DFT results

| crystal | system | method | remark | result |
|---|---|---|---|---|
| gas-phase abstraction from RhH(CO)4 by atomic hydrogen to form Rh(CO)4 and H2 | - | transition-state theory with Eckart tunneling on ωB97M-V//ωB97X-D3(BJ) | not checked against measurements | log10 of the reaction probability per collision (100 °C, high-pressure limit) -2.4; log10 of the reaction probability per collision (200 °C, high-pressure limit) -2.3; log10 of the reaction probability per collision (300 °C, high-pressure limit) -2.2; log10 of the reaction probability per collision (400 °C, high-pressure limit) -2.1 |
| gas-phase reaction Ru(C2H5)Cp(CO) + SiH(OSiH3)3 → RuH(Si(OSiH3)3)(C2H5)Cp(CO) | second reactant: a molecular model of a hydride; surface modeled: silica | transition-state theory with Eckart tunneling on ωB97M-V//ωB97X-D3(BJ) | not checked against measurements | log10 of the reaction probability per collision (100 °C, high-pressure limit) -10.8; log10 of the reaction probability per collision (200 °C, high-pressure limit) -9.9; log10 of the reaction probability per collision (300 °C, high-pressure limit) -9.3; log10 of the reaction probability per collision (400 °C, high-pressure limit) -8.8 |
| bare Mo(110) | reaction MoCl5 → MoCl4* + Cl* at a full inhibitor layer of acetic acid (bound by AcOH → C2H3O* + O* + ½ H2; 3.9 per nm²), less one molecule per cell,, 1.54 nm² cell, gas at 10 Pa | transition-state theory on rev-vdW-DF2//r2SCAN+rVV10 | not checked against measurements; an upper limit; the inhibitors move aside, over an unknown barrier; with estimated vibrations | log10 of the reaction probability per collision (400 °C) 0.0 |
| gas-phase abstraction Ru(PhEt)(chd) + H → Ru(cyclo[CH2CHCHCHCHCH])(PhEt) + H2 | PhEt: ethylbenzene, chd: 1,3-cyclohexadiene | transition-state theory with Eckart tunneling on ωB97M-V//ωB97X-D3(BJ) | not checked against measurements | log10 of the reaction probability per collision (100 °C, high-pressure limit) -4.3; log10 of the reaction probability per collision (200 °C, high-pressure limit) -4.0; log10 of the reaction probability per collision (300 °C, high-pressure limit) -3.7; log10 of the reaction probability per collision (400 °C, high-pressure limit) -3.5 |
| the gas-phase addition MoO2F2 + N2H4 → MoO(NH2NH)(OH)F2 | - | transition-state theory with Eckart tunneling on ωB97M-V//ωB97X-D3(BJ) | not checked against measurements; may be far slower at low pressure | log10 of the reaction probability per collision (100 °C, high-pressure limit) -13.4; log10 of the reaction probability per collision (200 °C, high-pressure limit) -11.9; log10 of the reaction probability per collision (300 °C, high-pressure limit) -10.8; log10 of the reaction probability per collision (400 °C, high-pressure limit) -10.0 |
| gas-phase reaction Hf(CH3)2Cp2 + B(OH)(OSiH3)2 → Hf(OB(OSiH3)2)(CH3)Cp2 + CH4 | second reactant: a molecular model of boron's hydroxyl; surface modeled: silica | transition-state theory with Eckart tunneling on ωB97M-V//ωB97X-D3(BJ) | not checked against measurements | log10 of the reaction probability per collision (100 °C, high-pressure limit) -11.2; log10 of the reaction probability per collision (200 °C, high-pressure limit) -10.6; log10 of the reaction probability per collision (300 °C, high-pressure limit) -10.1; log10 of the reaction probability per collision (400 °C, high-pressure limit) -9.8 |
| gas-phase abstraction reaction of MoO2I2 with SiCl3 to give MoO2I and SiCl3I | - | transition-state theory with Eckart tunneling on ωB97M-V//ωB97X-D3(BJ) | not checked against measurements; part of the path wasn't followed, so the barrier may be higher; overstated, as the saddle lies below the reactants | log10 of the reaction probability per collision (100 °C, high-pressure limit) -5.4; log10 of the reaction probability per collision (200 °C, high-pressure limit) -5.5; log10 of the reaction probability per collision (300 °C, high-pressure limit) -5.6; log10 of the reaction probability per collision (400 °C, high-pressure limit) -5.6 |
| gas-phase conversion of SiH2Cl2 to SiH2ClSiCl3 via silylation by SiHCl3 with release of HCl | - | transition-state theory with Eckart tunneling on ωB97M-V//ωB97X-D3(BJ) | not checked against measurements | log10 of the reaction probability per collision (100 °C, high-pressure limit) -41.8; log10 of the reaction probability per collision (200 °C, high-pressure limit) -34.1; log10 of the reaction probability per collision (300 °C, high-pressure limit) -29.0; log10 of the reaction probability per collision (400 °C, high-pressure limit) -25.4 |
| amorphous Ta2O5 surface with an OH density of 4.7 nm⁻² | reaction O-H* + Hf(NEtMe)4 → O-Hf(NEtMe)3* + HNEtMe (Hf(NEtMe)4 = tetrakis(ethylmethylamido)hafnium), 1.27 nm² supercell, gas pressure 10 Pa | transition-state theory on ωB97M-V//r2SCAN+rVV10 | r2SCAN+rVV10 missed its lab check on sticking probabilities; an upper limit; no saddle was found; one patch of a glass that a learned potential made; the slab has a lower form | log10 of the reaction probability per collision (250 °C) 0.0 |
| the gas-phase ligand exchange Mo(N(CH3)2)4 + SiH2Cl2 → Mo(N(CH3)2)3Cl + SiH2ClN(CH3)2 | - | transition-state theory with Eckart tunneling on ωB97M-V//ωB97X-D3(BJ) | not checked against measurements | log10 of the reaction probability per collision (100 °C, high-pressure limit) -9.4; log10 of the reaction probability per collision (200 °C, high-pressure limit) -8.7; log10 of the reaction probability per collision (300 °C, high-pressure limit) -8.2; log10 of the reaction probability per collision (400 °C, high-pressure limit) -7.8 |
| the gas-phase reaction C6H5NH2 + Si(OH)3(Si(OH)3) → SiH(OH)3 + Si(OH)3(NHC6H5) | second reactant: a molecular model of an oxygen vacancy, which is an Si-Si bond; surface modeled: silica | transition-state theory with Eckart tunneling on ωB97M-V//ωB97X-D3(BJ) | not checked against measurements; another path may be far faster | log10 of the reaction probability per collision (100 °C, high-pressure limit) -21.3; log10 of the reaction probability per collision (200 °C, high-pressure limit) -18.5; log10 of the reaction probability per collision (300 °C, high-pressure limit) -16.6; log10 of the reaction probability per collision (400 °C, high-pressure limit) -15.3 |
| Cu2O(100) with a bridging OH density of 5.6 nm⁻², as a model of the native oxide on Cu | reaction [C2H5O]* + MoCl5 → Cl* + [C2H5O]MoCl4 at a full inhibitor layer of ethanol (bound by EtOH + OH* → C2H5O* + H2O; 5.6 per nm²), 1.43 nm² supercell, gas pressure 10 Pa | transition-state theory on rev-vdW-DF2//r2SCAN+rVV10 | not checked against measurements; from a constrained structure, not a true saddle; with estimated vibrations | log10 of the reaction probability per collision (400 °C) -6.1 |
| NH2/NH-terminated amorphous Si3N4 (4.3 NH2/nm², 4.3 NH/nm²) | reaction N-H* + BCl3 → N-BCl2* + HCl, 1.16 nm² supercell, gas pressure 10 Pa | transition-state theory on r2SCAN+rVV10 | this method missed its lab check on sticking probabilities; its edge-sharing tetrahedra may be unusually reactive; one patch of a glass that a learned potential made; the slab has a lower form | log10 of the reaction probability per collision (250 °C) 0.0 |
| bare Ru(0001) | reaction Hf(NO3)4 → HfN4O12* (with its ring open) at a full inhibitor layer of aniline (bound by aniline → C6H6N* + ½ H2; 1.9 per nm²), less one molecule per cell,, 1.57 nm² cell, gas at 10 Pa | transition-state theory on rev-vdW-DF2//r2SCAN+rVV10 | not checked against measurements; from a constrained structure, not a true saddle; with estimated vibrations | log10 of the reaction probability per collision (250 °C) 0.0 |
| the gas-phase addition Ta((CH3)3CN)(N(CH3)2)3 + N2H4 → Ta((CH3)3CNH)(N(CH3)2)3(NH2NH) | - | transition-state theory with Eckart tunneling on ωB97M-V//ωB97X-D3(BJ) | not checked against measurements; may be far slower at low pressure | log10 of the reaction probability per collision (100 °C, high-pressure limit) -12.1; log10 of the reaction probability per collision (200 °C, high-pressure limit) -10.8; log10 of the reaction probability per collision (300 °C, high-pressure limit) -9.9; log10 of the reaction probability per collision (400 °C, high-pressure limit) -9.2 |
| the gas-phase silylation ZrCl4 + SiH4 → Zr(SiH3)Cl3 + HCl | - | transition-state theory with Eckart tunneling on ωB97M-V//ωB97X-D3(BJ) | not checked against measurements | log10 of the reaction probability per collision (100 °C, high-pressure limit) -31.2; log10 of the reaction probability per collision (200 °C, high-pressure limit) -25.2; log10 of the reaction probability per collision (300 °C, high-pressure limit) -21.2; log10 of the reaction probability per collision (400 °C, high-pressure limit) -18.4 |
| the gas-phase reaction MoOF4 + SiH(NH2)3 → MoH(OSi(NH2)3)F4 | second reactant: a molecular model of a hydride on nitride; surface modeled: silicon nitride | transition-state theory with Eckart tunneling on ωB97M-V//ωB97X-D3(BJ) | not checked against measurements; another of the model's groups binds in the highest saddle, which may lie too low | log10 of the reaction probability per collision (100 °C, high-pressure limit) -16.4; log10 of the reaction probability per collision (200 °C, high-pressure limit) -14.4; log10 of the reaction probability per collision (300 °C, high-pressure limit) -13.1; log10 of the reaction probability per collision (400 °C, high-pressure limit) -12.1 |
| Ru(0001) surface covered by disordered RuO2 with 3.8 OH/nm² (Ru native-oxide model) | reaction HfCl4 → HfCl3* + Cl* at a full inhibitor layer of aniline (bound by aniline + OH* → C6H6N* + H2O; 3.8 per nm²), less one molecule per cell,, 1.57 nm² supercell, gas pressure 10 Pa | transition-state theory on rev-vdW-DF2//r2SCAN+rVV10 | not checked against measurements; an upper limit; its electronic state is in doubt; one patch of a glass that a learned potential made; with estimated vibrations | log10 of the reaction probability per collision (250 °C) 0.0 |
| gas-phase reaction Al(CH3)3 + B(OH)(OSiH3)2 → Al(OB(OSiH3)2)(CH3)2 + CH4 | second reactant: a molecular model of boron's hydroxyl; surface modeled: silica | transition-state theory with Eckart tunneling on ωB97M-V//ωB97X-D3(BJ) | not checked against measurements; overstated, as the saddle lies below the reactants | log10 of the reaction probability per collision (100 °C, high-pressure limit) -4.3; log10 of the reaction probability per collision (200 °C, high-pressure limit) -4.6; log10 of the reaction probability per collision (300 °C, high-pressure limit) -4.8; log10 of the reaction probability per collision (400 °C, high-pressure limit) -5.0 |
| gas-phase abstraction from Zn(C2H5)2 by atomic hydrogen to form Zn(CH3CH)(C2H5) and H2 | - | transition-state theory with Eckart tunneling on ωB97M-V//ωB97X-D3(BJ) | - | log10 of the reaction probability per collision (100 °C, high-pressure limit) -4.8; log10 of the reaction probability per collision (200 °C, high-pressure limit) -4.2; log10 of the reaction probability per collision (300 °C, high-pressure limit) -3.9; log10 of the reaction probability per collision (400 °C, high-pressure limit) -3.6 |
| bare (100) face of TiN | reaction [C2H5O]* + MoF6 → F* + [C2H5O]MoF5 at a full inhibitor layer of ethanol (bound by EtOH → C2H5O* + ½ H2; 6.7 per nm²), 1.78 nm² supercell, gas pressure 10 Pa | transition-state theory on rev-vdW-DF2//r2SCAN+rVV10 | not checked against measurements; each molecule is taken to wait as the bound ion; from a constrained structure, not a true saddle; with estimated vibrations | log10 of the reaction probability per collision (400 °C) -8.5 |
| amorphous SiO2 surface with an OH density of 4.1 nm⁻² | reaction O-H* + RuCp2 → O-Ru(C5H5)* + CpH (RuCp2 = bis(cyclopentadienyl)ruthenium), 1.45 nm² supercell, gas pressure 10 Pa | transition-state theory on HSE06-D3(BJ)//r2SCAN+rVV10 | r2SCAN+rVV10 missed its lab check on sticking probabilities; one patch of a glass that a learned potential made; the reference surface relaxed to a lower form; the slab has a lower form | log10 of the reaction probability per collision (250 °C) -14.7 |
| vapor-phase ligand metathesis of SiCl4 with Zn(C2H5)2 giving SiCl3CH2CH3 and Zn(C2H5)Cl | - | transition-state theory with Eckart tunneling on ωB97M-V//ωB97X-D3(BJ) | not checked against measurements | log10 of the reaction probability per collision (100 °C, high-pressure limit) -18.6; log10 of the reaction probability per collision (200 °C, high-pressure limit) -15.9; log10 of the reaction probability per collision (300 °C, high-pressure limit) -14.1; log10 of the reaction probability per collision (400 °C, high-pressure limit) -12.8 |
| the gas-phase silylation YCl3 + SiH4 → Y(SiH3)Cl2 + HCl | - | transition-state theory with Eckart tunneling on ωB97M-V//ωB97X-D3(BJ) | not checked against measurements; in ωB97M-V at 300 °C it's limited by the products' separation, so only an upper bound | log10 of the reaction probability per collision (100 °C, high-pressure limit) -30.7; log10 of the reaction probability per collision (200 °C, high-pressure limit) -23.9; log10 of the reaction probability per collision (300 °C, high-pressure limit) -19.5; log10 of the reaction probability per collision (400 °C, high-pressure limit) -16.5 |
| amorphous HfO2 surface with an OH density of 6.7 nm⁻² | reaction C5H7O2* + H2 → Hacac + H* at a full inhibitor layer of acetylacetone (enol) (bound by Hacac + OH* → C5H7O2* + H2O; 3.3 per nm²), 1.19 nm² supercell, gas pressure 10 Pa | transition-state theory on r2SCAN+rVV10 | this method missed its lab check on layers' densities and losses; a lower path may exist; no saddle was found; one patch of a glass that a learned potential made | log10 of the reaction probability per collision (250 °C) -20.9 |
| the gas-phase abstraction Zn(C2H5)2 + OH → Zn(C2H4)(C2H5) + H2O | - | transition-state theory with Eckart tunneling on ωB97M-V//ωB97X-D3(BJ) | in ωB97M-V at 300 °C it's limited by collisions, so only an upper bound; overstated, as the saddle lies below the reactants | log10 of the reaction probability per collision (100 °C, high-pressure limit) 0.0; log10 of the reaction probability per collision (200 °C, high-pressure limit) 0.0; log10 of the reaction probability per collision (300 °C, high-pressure limit) 0.0; log10 of the reaction probability per collision (400 °C, high-pressure limit) 0.0 |
| gas-phase abstraction Co(tmeda)Cl2 + H → Co(CH3N(CH2)CH2CH2N(CH3)CH3)Cl2 + H2 | tmeda: tetramethylethylenediamine | transition-state theory with Eckart tunneling on ωB97M-V//ωB97X-D3(BJ) | not checked against measurements; spin-contaminated | log10 of the reaction probability per collision (100 °C, high-pressure limit) -12.4; log10 of the reaction probability per collision (200 °C, high-pressure limit) -10.7; log10 of the reaction probability per collision (300 °C, high-pressure limit) -9.5; log10 of the reaction probability per collision (400 °C, high-pressure limit) -8.6 |
| amorphous Al2O3 surface with an OH density of 7.2 nm⁻² | reaction [C3H4F3S]* + MoO2Cl2 → Cl* + [C3H4F3S]MoO2Cl at a full inhibitor layer of CF3C2H4SH (bound by CF3C2H4SH + OH* → C3H4SF3* + H2O; 2.7 per nm²), 1.11 nm² supercell, gas pressure 10 Pa | transition-state theory on r2SCAN+rVV10 | not checked against measurements; no saddle was found; one patch of a glass that a learned potential made; the products lie above the transition state; the slab has a lower form; with estimated vibrations | log10 of the reaction probability per collision (400 °C) 0.0 |
| gas-phase conversion of SiBr4 to SiH3SiBr3 via silylation by SiH4 with release of HBr | - | transition-state theory with Eckart tunneling on ωB97M-V//ωB97X-D3(BJ) | not checked against measurements | log10 of the reaction probability per collision (100 °C, high-pressure limit) -39.0; log10 of the reaction probability per collision (200 °C, high-pressure limit) -31.4; log10 of the reaction probability per collision (300 °C, high-pressure limit) -26.5; log10 of the reaction probability per collision (400 °C, high-pressure limit) -22.9 |
| amorphous MoO3 with 4.1 OH per nm² (a model of molybdenum's native oxide) | reaction HfCp2Me2 → HfC12H16* (in which its Hf-C bond parts; HfCp2Me2 = bis(cyclopentadienyl)dimethylhafnium), 1.46 nm² cell, gas at 10 Pa | transition-state theory on r2SCAN+rVV10 | this method missed its lab check on sticking probabilities; a spin crossing wasn't calculated; an upper limit; no saddle was found; one patch of a glass that a learned potential made | log10 of the reaction probability per collision (250 °C) 0.0 |
| bare tungsten(110) | reaction ethanedithiol → C2H5S2* + H* (ethanedithiol = 1,2-ethanedithiol), 1.13 nm² supercell, gas pressure 10 Pa | transition-state theory on r2SCAN+rVV10 | this method missed its lab check on sticking probabilities; an upper limit; no saddle was found | log10 of the reaction probability per collision (250 °C) 0.0 |
| gas-phase reaction HfI4 + HOSiH2OSiH2OH → Hf(OSiH2OSiH2OH)I3 + HI | path: proton relay through the neighboring OH; second reactant: a molecular model of a pair of neighbouring silanols; surface modeled: silica | transition-state theory with Eckart tunneling on ωB97M-V//ωB97X-D3(BJ) | not checked against measurements; the direct proton transfer may be lower; overstated, as the saddle lies below the reactants | log10 of the reaction probability per collision (100 °C, high-pressure limit) -2.9; log10 of the reaction probability per collision (200 °C, high-pressure limit) -3.8; log10 of the reaction probability per collision (300 °C, high-pressure limit) -4.3; log10 of the reaction probability per collision (400 °C, high-pressure limit) -4.7 |